{"formula": "Cl8 Cu2 K1 Mn1", "sg": "P-1", "xc": "r2SCAN+U+rVV10 shifted to the HSE06 gap", "theoretical onset above band gap [eV]": 0.11, "onset of direct absorption at 10 per μm [eV]": 2.49, "direct absorption at 589 nm [per μm]": 3.5, "efficiency of an ideal solar cell 0.5 μm thick by direct absorption [%]": 25.9}
{"formula": "In3SbTe2", "sg": "Immm", "xc": "r2SCAN+rVV10", "reflectance (450 nm) [%]": 62, "reflectance (550 nm) [%]": 57, "reflectance (633 nm) [%]": 49, "reflectance (650 nm) [%]": 47}
{"formula": "Ag1 Pd5 Y2", "sg": "I4/mmm", "xc": "r2SCAN", "states at the Fermi level per eV per atom of its element (Y 4d)": 0.25, "states at the Fermi level per eV per atom of its element (Pd 4d)": 0.040, "states at the Fermi level per eV per atom of its element (Ag 4d)": 0.007}
{"formula": "B3 Ba3 O9 V1", "sg": "R-3", "xc": "r2SCAN+U", "energy above hull [meV/atom]": 0.0, "density [g/cm³]": 4.98}
{"formula": "Au1 C2 P1 Ti4", "sg": "P-6m2", "xc": "r2SCAN", "unscreened plasma energy of free electrons [eV]": 3.38, "least unscreened plasma energy over polarisations [eV]": 1.81, "lowest plasmon [eV]": 15.36, "sunlight absorbed by an opaque piece [%]": 46, "daylight through a 10 nm film [%]": 31, "width of hyperbolic range [eV]": 0.00}
{"formula": "Cu4 Ni7 Zn1", "sg": "P-1", "xc": "r2SCAN", "nearest neighbours (Ni–Ni) [Å]": 2.46, "nearest neighbours (Cu–Cu) [Å]": 2.48, "nearest neighbours (Ni–Cu) [Å]": 2.48, "nearest neighbours (Ni–Zn) [Å]": 2.48}
{"formula": "Ba3Bi2FeO9", "sg": "P-3m1", "xc": "r2SCAN+U", "bulk modulus [GPa]": 133}
{"formula": "Cs2 F10 H4 V1", "sg": "P21/c", "xc": "r2SCAN+U", "magnetisation [T]": 0.046}
{"formula": "Cu1 Fe1 Zn1", "sg": "I4mm", "xc": "r2SCAN", "interband ε2 (0.5 eV)": 67, "interband ε2 (0.75 eV)": 36, "interband ε2 (1 eV)": 22, "interband ε2 (1.25 eV)": 13, "interband ε2 (1.5 eV)": 12, "interband ε2 (2 eV)": 9.7}
{"formula": "Br1 F2 K1 Tl2", "sg": "P21/m", "xc": "HSE06", "theoretical band gap [eV]": 3.5}
{"formula": "Ag6 Ca1 F8", "sg": "R-3", "xc": "r2SCAN with spin–orbit coupling", "valence spin splitting [meV]": 0.00, "valence spin splitting coefficient α [eV Å]": 0.00, "conduction spin splitting [meV]": 0.00, "conduction spin splitting coefficient α [eV Å]": 0.00}
{"formula": "Ga2 Mg5 Sn1", "sg": "I4/mcm", "xc": "r2SCAN", "colour CIELAB (L*)": 86, "colour CIELAB (a*)": 0.00, "colour CIELAB (b*)": -2, "colour CIELAB (C*)": 2}
{"formula": "C14H8AgN3O3", "sg": "P-1", "xc": "r2SCAN+rVV10", "electron mass within layers [m_e]": 2.2, "electron density of states mass [m_e]": 3.6, "effective density of conduction states at 300 K [per cm³]": 1.7e+20, "distance to the next conduction band [eV]": 0.19, "hole mass [m_e]": 15, "hole mass within layers [m_e]": 14}
{"formula": "Au3In2Si", "sg": "Cmcm", "xc": "r2SCAN", "field gradient Vzz (In) [×10²¹ V/m²]": -3.85, "field gradient's asymmetry (In)": 0.83, "quadrupole coupling size (In) [MHz]": 71.9, "highest NQR line (In) [MHz]": 11.3, "field gradient Vzz (Si) [×10²¹ V/m²]": -1.40, "field gradient's asymmetry (Si)": 0.86}
{"formula": "Ag1 Ge1 S1 Te1", "sg": "Cm", "xc": "r2SCAN+rVV10", "mean Bader basin volume (Ag) [Å³]": 21.4, "mean Bader basin volume (Ge) [Å³]": 19.1, "mean Bader basin volume (Te) [Å³]": 33.7, "mean Bader basin volume (S) [Å³]": 25.4}
{"formula": "F1 Na2 Ni1 O4 P1", "sg": "P21/c", "xc": "r2SCAN+U", "hole mass (at 10° from the normal to the bc plane) [m_e]": 3.7, "hole mass (at 10° from c) [m_e]": 8.2, "hole mass (along b) [m_e]": 9.0}